(101) face of α-cristobalite (SiO2) bearing 4.9 single silanols (≡Si–OH) per square nanometre, reaction O-GaMe2* + iPrOH → O-GaMe(OiPr)* + CH4 (co-reactant's ligand exchange; following O-H* + GaMe3 → O-GaMe2* + CH4; the grafted Ga is bonded to one O and one OH of the surface), computational cell spanning 1.63 nm^2; HSE06-D3(BJ)//r²SCAN+rVV10 with a ωB97M-V cluster correction (remark: r2SCAN+rVV10 missed its lab check on barriers); activation energy from the adsorbed state 1.39 eV; relative energy of the TS (separated reactants = 0) 0.42 eV; reverse barrier height measured from the adsorbed product state 1.32 eV
Ti substituting for W at the coincidence interface of tetragonal WSi2(110) with N-terminated TiN(111), one solute atom per 0.71 nm², matched at 4:9 surface cells, rotated by 0.2°, TiN strained by 1.2% and 0.4%; r²SCAN (remark: not checked against measurements; an idealized interface, with no sites tried inside the TiN; the fracture surfaces are metastable); free-surface segregation energy from a substitutional site in bulk WSi2 (negative if bound), solute on the WSi2 fracture surface -1.31 eV
RuTi [Pm-3m, #221], Cl bound to the Ru vacancy, Cl coordination: 4 Ti + 1 Ru, incl. E_f of the Ru vacancy, μ_Cl from Cl2(g), μ_Ru from elemental Ru; RPBE on rescaled r²SCAN geometries (remark: not checked against measurements); energy of solution ΔE_sol (ZPE not included) 3.37 eV; solution energy with zero-point vibrational energy (ZPVE) evaluated at the r2SCAN level 3.40 eV
reaction SiH3N(CH3)2* → SiH2N(CH3)2* + H* on Si-terminated PtSi(011) (axes b < a < c) precovered with 3.8 N(CH3)2 per nm², periodic surface cell of 1.58 square nanometres; rev-vdW-DF2 (remark: this method missed its lab check on clean surfaces' barriers); reaction barrier measured from the adsorbed reactant 0.30 eV
Ru [P6_3/mmc, #194], chlorine-fluorine complex with each atom occupying its own ruthenium vacancy in an off-centre position, 96-atom host supercell; RPBE on rescaled r²SCAN geometries (remark: the same calculation in r2SCAN missed its lab check on indium's pairs in Cu and Ag; may include binding to the vacancies beside the guests; the two sharing one site, which wasn't tried, may be lower); maximum binding energy among the configurations examined (attraction positive) 1.344 eV
amorphous gallium-zinc oxide (1:2 Ga:Zn), O atom (neighbours Zn at 1.86 Å (which has 4 O), Zn at 1.88 Å (4 O), Zn at 1.91 Å (4 O)), no defects, quench #5, broadening = 1 eV, energy calibrated to expt. ZnO peak; r²SCAN with a full core hole (remark: such values missed their lab check; a learned potential made the glass); onset energy of the oxygen K-edge NEXAFS spectrum at the 0.25 Mb level 531.89 eV; E_centroid (O K-edge XAS, 528–548 eV) 538.59 eV; O K-edge XAS peak position (1st of 5 peaks) 533.7 eV; energy of the 2nd of 5 maxima in the oxygen K-edge X-ray absorption spectrum 536.0 eV; O K-edge XANES peak position (peak 3 of 5) 539.0 eV; O K-edge XAS peak position (4th of 5 peaks) 542.1 eV
amorphous Ga-Zn oxide (Ga:Zn = 1:5), O atom (bonded to 1 Ga and 3 Zn; 3.37 Å from the defect) at interstitial H (charge +1; as a hydroxyl; nearest metals Zn at 2.5 Å, Zn at 2.5 Å, Zn at 2.6 Å, Zn at 2.8 Å and Zn at 2.9 Å); r²SCAN (remark: not checked against measurements; a learned potential made the glass; includes a lasting rearrangement of the glass; without the cell's charged background, about 0.2 eV higher per unit of positive charge; with the core hole its sign may differ); initial-state contribution to the O 1s binding energy shift from the average over O atoms in the defect-free film 0.75 eV; O 1s binding energy shift in the initial-state approximation, relative to the same atom without the defect 0.63 eV
surface reaction RuCl(CO)2_ads → Ru(CO)2_ads + Cl_ads on RuAl(110), Al/Ru termination; rev-vdW-DF2 (remark: this method missed its lab check); reaction barrier measured from the adsorbed reactant 0.39 eV
alpha-Al2O3, nitrogen at an interstitial site (N_i), total magnetic moment 1 μB for q = 0 and 0 μB for q = -1, metastable configuration at q = -1; HISS (remark: such barriers missed their lab check, and real ones can be far lower); classical electron-capture energy barrier from the crossing of the configuration-coordinate curves, initial charge 0 1.53 eV; Marcus electron-capture barrier, q = 0 1.45 eV; Eb (Marcus), hole capture, q = -1 1.12 eV
amorphous gallium-zinc oxide (5:1 Ga:Zn), O atom (bonded to 2 Ga and 1 Zn at 1.84 to 1.96 Å), melt-quench model no. 7, without defects; HSE06 on r²SCAN geometries (remark: such values missed their lab check; a learned potential made the glass); ¹⁷O quadrupolar coupling constant C_Q 4.87 MHz
2×1-reconstructed (100) face of silicon with one hydrogen atom chemisorbed on every dimer atom, band of the antisymmetric Si-C stretch of CH3 bonded to Si (mixed with the rock of CH3 bonded to Si; one mode per cell) at the reacting site after the step Si-H* + SiMe3Cl → Si-SiMe3* + HCl, slab model with a cell area of 1.2 nm²; r²SCAN+rVV10 (remark: not checked against measurements; the product may have lower forms); infrared intensity per cell for polarization perpendicular to the surface 0.0 km/mol
Si2N2O [Cmc21], B on Si's site next to B on Si's site, charge -1, spin 1/2, about C1 symmetry, nucleus: O with 1 B at 1.46 Å and 1 Si at 1.61 Å, 2.47 Å from the atom with the most spin; PBEsol on HSE06 geometries; ¹⁷O Fermi contact term -16.7 MHz; anisotropic part b of the ¹⁷O hyperfine interaction (A∥ = a_iso + 2b) -7.50 MHz; e²qQ/h for ¹⁷O -6.03 MHz; Voronoi spin population of the atom 0.046 electrons
hydroxylated monoclinic HfO2 (-111) with terminal OH, bridging OH and H2O densities of 2.3, 2.3 and 2.3 nm⁻² respectively, reaction O-H* + SiCl4 → O-SiCl3* + HCl (first ligand exchange), computational cell spanning 1.31 nm^2; RPBE//r²SCAN+rVV10 (remark: not checked against measurements); ΔE_rxn (separated reactants → separated products, best site found) 0.04 eV
electron-induced ion-pair dissociation of gaseous Cr(CO)4(NH3) into NH3⁺ and Cr(CO)4⁻; ωB97M-V//ωB97X-D3(BJ) (remark: not checked against measurements); 0 K thermochemical limit for the reaction 9.89 eV
near-interface V_Si-2H complex at SiO2 on Si(001), model 2, at a depth of 2.7 Å in the Si from interface 1; HSE (remark: one site in one model; includes a wider rearrangement of the stack; not checked against measurements); binding energy (positive if bound) relative to 2 separate atoms of interstitial H 7.0 Å into the Si (Fermi level at the VBM of Si) 3.10 eV; binding energy (positive if bound) relative to 2 separate atoms of interstitial H 7.0 Å into the Si (Fermi level at mid-gap of Si) 4.30 eV; binding energy (positive if bound) relative to 2 separate atoms of interstitial H 7.0 Å into the Si (Fermi level at the CBM of Si) 3.50 eV
a-Zr2Al2O7, reaction Al-O + HCl → Al-Cl + H-O of one molecule with one Al-O bond, for cleavage of one typical 1.83 Å bond between the Al under attack (bound to 4 O) and the departing O (bound to 3 Al and 1 Zr, at 92°, 101° and 110° to that bond); PBE0-D3(BJ) on r²SCAN+rVV10 geometries (remark: the same calculation in r2SCAN+rVV10 missed its lab check on reaction energies; a learned potential made the glass; other bonds change too; the search is unsure in glasses with a metal; the molecule falls apart with no barrier; the attacked bond doesn't fully break; includes a lasting rearrangement of the glass); reaction energy relative to the gas-phase molecule and the pristine glass (negative = exothermic) 1.70 eV
cubic Y2O3 [Ia-3], Sn on Y's site, charge -2, spin 1/2, on the Y site with 6 O at a mean 2.28 Å, about C3 symmetry, nucleus: O with 4 Y at 2.26 to 2.32 Å, 4.64 Å from the atom with the most spin, mean of 3 alike; r²SCAN on HSE06 geometries (remark: this charge is never the stable one; in a test radical the isotropic part was over 25% off the all-electron value); ¹⁷O Fermi contact term -1.01 MHz; anisotropic part b of the ¹⁷O hyperfine interaction (A∥ = a_iso + 2b) -0.23 MHz
elementary step HCOOH* → HCOO* + H* on EtCp-covered Rh(211) (1.7 EtCp nm⁻²), periodic surface cell of 1.78 square nanometres; r²SCAN+rVV10//rev-vdW-DF2 (remark: not checked against measurements; the slab's lower magnetic state isn't used); ΔE_rxn (species adsorbed separately) -1.03 eV
monoclinic ZrO2 [P21/c], La on Zr's site next to Ta on Zr's site, charge +1, spin 1/2, about C1 symmetry, nucleus: O with 1 O at 2.09 Å, 1 Ta at 2.12 Å and 3 Zr at 2.22 to 2.71 Å, with the most spin; r²SCAN on HSE06 geometries (remark: a lower, rearranged state exists); e²qQ/h for ¹⁷O -7.54 MHz; Voronoi spin population of the atom 0.525 electrons
reaction AlH3(N(CH3)3)* → AlH3* + N(CH3)3* on Al/Co-terminated CoAl(110) precovered with 6.6 CO per nm², periodic surface cell of 0.91 square nanometres; harmonic transition-state theory on RPBE//rev-vdW-DF2 (remark: no saddle, and the path may rise further; may be too fast, as any rise to the separated fragments isn't counted); log10 of the forward rate coefficient in s⁻¹ at 200 °C 7.9; log10 of the forward rate coefficient in s⁻¹ at 300 °C 8.9; log10 of the forward rate coefficient in s⁻¹ at 400 °C 9.7; log10(reaction probability per collision from the gas) at 300 °C, site blocking by the layer ignored 0.0
a bilayer of PtSSe (Se-Pt-S from the bottom) on PtS2 in AbC AbC stacking, sites lettered from the bottom, anions in capitals, strained to a common lattice; optB86b-vdW (remark: not checked against measurements); Δφ (electrostatic potential in vacuum, above minus below) -467.9 mV; interlayer shear mode (SM) frequency for rigid layers 24.8 cm-1; layer-breathing mode (LBM) frequency for rigid layers 24.5 cm-1
3C-SiC [F-43m, #216], silicon-site gallium (Ga_Si), 3C polytype, charge 0, spin 1/2, about C3v symmetry, nucleus: C with 3 Si at 1.85 to 1.87 Å and 1 Ga at 1.98 Å, 3.29 Å from the atom with the most spin, mean of 3 alike; HSE; ¹³C Fermi contact term a 2.75 MHz; dipolar ¹³C hyperfine coupling constant T (A∥ = a_iso + 2T) 5.57 MHz; Voronoi spin population of the atom 0.050 electrons; s-orbital spin population in the atom's PAW sphere 0.001 electrons; site-projected net spin of p character (PAW sphere) 0.030 electrons
perovskite BaTiO3/CaTiO3 (111) superlattice, 3/1 periodicity in cation planes, stress-free cell, space group P1, pseudocubic frame with a ≤ b ≤ c; GGA-PBEsol (remark: not checked against measurements; the cell is polar, so this may be a frozen ferroelectric's response); P_ion (formal charges) 31.7 μC/cm2
boundary diffusion of Al in fcc Cu along the Σ11 (332)[1-10] symmetric tilt boundary; GGA-PBEsol (remark: the same calculation in r2SCAN missed its lab check); ΔE_sub of Al relative to the most stable Al state there 0.00 eV; energy of the Al–vacancy complex on Cu sites above the most stable Al configuration there 0.50 eV; interstitial or interstitialcy Al defect energy, with the most stable Al state there as zero 0.80 eV
amorphous indium-gallium oxide (3:1 In:Ga), In atom (neighbours O at 2.00, 2.04, 2.10 and 2.14 Å; nearest metal Ga at 3.25 Å; 2.12 Å from the defect) at an O vacancy (charge +2; the missing O was bonded to 3 In and 1 Ga; nearest metals In at 2.1 Å, In at 2.2 Å, In at 2.6 Å, Ga at 2.6 Å and In at 3.6 Å); r²SCAN ΔSCF (remark: not checked against measurements; a learned potential made the glass; without the cell's charged background, about 0.2 eV higher per unit of positive charge); EB(In 3d) − ⟨EB(In 3d, defect-free film)⟩ 0.46 eV
sphalerite ZnSe, selenium-site fluorine (F_Se), 1×10²⁰ cm⁻³ defects in the +1 charge state, F displaced from the lattice site on relaxation, without phonon–carrier scattering; r²SCAN + T-matrix and Boltzmann transport (remark: this method missed its lab check on dopants that give free carriers; the defect's scattering is probably a little low; rough, as a distortion around the defect is nearly unstable); κ_lat(200 K) 11.5 W/m-K; κ_lat(400 K) 6.99 W/m-K; κ_lat(600 K) 5.00 W/m-K
Ir(111) (clean), band of the rock of GeH3 bonded to Ir (mixed with the bend of IrH bonded to 9 Ir; 2 modes per cell) at the reacting site after the step GeH4 → GeH3* + H*, slab model with a cell area of 1.0 nm²; r²SCAN+rVV10 (remark: the product may have lower forms); relative contribution of the named vibration to the band 75 %
freestanding (011)-oriented Hf0.5Zr0.5O2 thin film 8 cation layers thick, cut from the ferroelectric orthorhombic Pca2_1 phase, spontaneous polarization along c, Hf and Zr on alternating atomic planes, 2 F⁻ per 37 Å² added at the positive surface with an equal number of O exchanged for F at the negative one; HSE06 on r²SCAN+rVV10 geometries (remark: not checked against measurements; the bare film is only metastable; it may have no barrier to the lower form; only metastable); ionisation energy change ΔIE from the bare film (bulk band-edge reference, two-face average) -0.22 eV
substitution step from [TaO(C2H4NO2)(OH)3]⁻ to [TaO(C2H4NO2)2(OH)2]⁻ in water (C2H5NO2 consumed, H2O released), ligand, in any protonation state: glycinate; ωB97M-V/SMD//B3LYP-D4 with no outer waters (remark: not checked against measurements, and ωB97M-V/SMD's mean absolute error on binding constants is 9.3 log units); logarithm of the equilibrium constant (log_10 K) at 25 °C -0.2; standard free energy of reaction (ΔG°_r, 25 °C) 1.2 kJ mol⁻¹
Mn substituting for Ti at the coincidence interface of C54 TiSi2(001) with Si-terminated 3C-SiC(111), one solute in every 0.59 nm², 3:7 surface cells coincident, 10.7° twist, SiC lattice strained by 1.6% and 1%, axes ordered from a (shortest) to c (longest); r²SCAN (remark: this method missed its lab check; an idealized interface, with no sites tried inside the SiC); effect of solute on work of separation, per solute atom, Rice-Wang (positive = cohesion-enhancing, negative = embrittling), TiSi2-side fracture surface carrying the solute -0.10 eV; change in work of separation per unit area, solute on the TiSi2 fracture surface -0.03 J/m²
BAs (F-43m) with Ge on 1.56% of the B sites (5.7×10²⁰ cm⁻³), periodic array of neutral dopants, at the undoped r2SCAN lattice, no spin-orbit coupling; LAK on r²SCAN geometries (remark: the same calculation in HSE06 missed its lab check); theoretical electron-induced band gap change in the pristine host (jellium model, equal carrier density) -0.004 eV; optical mass of the pristine host at the same free-electron density with compensating jellium 0.335 m₀; bare plasma frequency ωp of the dopant-free host with equally many electrons in jellium 1.53 eV
an O vacancy with added H and F near the interface of SiO2 on the polar faces of 4H-SiC, 0.9 Å into the amorphous SiO2 from interface 1, the Si face, (0001), of 4H-SiC against SiO2; HISS (remark: one site in one model; its depth differs with its charge; not checked against measurements); passivation reaction energy (negative if exothermic) exchanging atoms with H2 molecules and F2 molecules (Fermi level at mid-gap of 4H-SiC) -4.16 eV; passivation reaction energy (negative if exothermic) from HF (Fermi level at mid-gap of 4H-SiC) -1.12 eV